First-principles data

compound & space group & functional & result \\
\hline
tetragonal TiTaPt$_2$ & P4/mmm, #123 & r2SCAN & max. atomic-sphere spin moment m$_s$ 0.16 μ_B \\
orthorhombic NbMnCo & Imma, #74 & r2SCAN & max. atomic-sphere spin moment m$_s$ 2.74 μ_B; mean spin splitting ⟨ΔE$_s$⟩ of the filled bands (topmost 1 eV) 0.153 eV; average spin splitting in the lowest 1 eV of unoccupied states 0.17 eV; maximal spin polarization P of the charge current 11 %; total energy of the lowest non-AM ordering minus that of the lowest AM ordering 4.5 meV per magnetic atom \\
orthorhombic Ti$_4$FeRu & Amm2, #38 & r2SCAN & max. atomic-sphere spin moment m$_s$ 1.26 μ_B \\
orthorhombic Hf$_4$FeRu$_3$ & Pmmm, #47 & r2SCAN & max. atomic-sphere spin moment m$_s$ 1.08 μ_B \\
orthorhombic W$_3$FeB$_4$ & Pmm2, #25 & r2SCAN & max. atomic-sphere spin moment m$_s$ 2.42 μ_B \\
hexagonal TaCoIr & P6$_3$/mmc, #194 & r2SCAN & max. atomic-sphere spin moment m$_s$ 0.98 μ_B \\
Ca₂ScRuO₆ & P2₁/c & r2SCAN & max. atomic-sphere spin moment m$_s$ 1.57 μ_B; mean spin splitting ⟨ΔE$_s$⟩ of the filled bands (topmost 1 eV) 0.021 eV; average spin splitting in the lowest 1 eV of unoccupied states 0.014 eV; total energy of the lowest non-AM ordering minus that of the lowest AM ordering -0.3 meV per magnetic atom \\
hexagonal Sc$_3$Mn$_3$Ge$_2$Si & P$\bar{6}$2m, #189 & r2SCAN & max. atomic-sphere spin moment m$_s$ 3.44 μ_B \\
VPt4 & I4/m & r2SCAN & max. atomic-sphere spin moment m$_s$ 1.02 μ_B \\
orthorhombic Mn$_2$FeAl & Imm2, #44 & r2SCAN & max. atomic-sphere spin moment m$_s$ 3.22 μ_B \\
monoclinic Rb$_2$U$_3$WO$_{12}$ & C2/m, #12 & r2SCAN+U & max. atomic-sphere spin moment m$_s$ 0.90 μ_B; total energy of the lowest non-AM ordering minus that of the lowest AM ordering -0.3 meV per magnetic atom \\
monoclinic K$_3$Pu$_2$ZrTe$_6$ & C2/m, #12 & r2SCAN+rVV10 & max. atomic-sphere spin moment m$_s$ 5.11 μ_B \\
Nb3Mn8Al & Cm & r2SCAN & max. atomic-sphere spin moment m$_s$ 2.88 μ_B \\
Zr2Co2In & Cmmm & r2SCAN & max. atomic-sphere spin moment m$_s$ 1.19 μ_B \\
L21 Rh$_2$FeSn & - & r2SCAN & max. atomic-sphere spin moment m$_s$ 3.37 μ_B \\
triclinic Ca$_3$Co$_3$N$_5$ & P$\bar{1}$, #2 & r2SCAN & max. atomic-sphere spin moment m$_s$ 1.96 μ_B \\
orthorhombic V$_{12}$Zn$_3$Si & Pmmm, #47 & r2SCAN & max. atomic-sphere spin moment m$_s$ 1.23 μ_B; total energy of the lowest non-AM ordering minus that of the lowest AM ordering -12 meV per magnetic atom \\
monoclinic Zr$_3$CoIn & C2/m, #12 & r2SCAN & max. atomic-sphere spin moment m$_s$ 1.01 μ_B \\
orthorhombic CoSn & Pnma, #62 & r2SCAN & max. atomic-sphere spin moment m$_s$ 1.31 μ_B; total energy of the lowest non-AM ordering minus that of the lowest AM ordering -98 meV per magnetic atom \\
orthorhombic MnAl$_2$ & Cmmm, #65 & r2SCAN & max. atomic-sphere spin moment m$_s$ 3.15 μ_B \\
La4MnSn8 & Pmm2 & r2SCAN & max. atomic-sphere spin moment m$_s$ 3.81 μ_B \\
tetragonal Rb$_2$TlPuO$_6$ & I4/mmm, #139 & r2SCAN & max. atomic-sphere spin moment m$_s$ 1.05 μ_B \\
trigonal CaRhRuO$_6$ & P$\bar{3}$1c, #163 & r2SCAN & max. atomic-sphere spin moment m$_s$ 1.18 μ_B \\
Tl3Mg2CoF9 & P-3m1 & r2SCAN+U & max. atomic-sphere spin moment m$_s$ 2.68 μ_B \\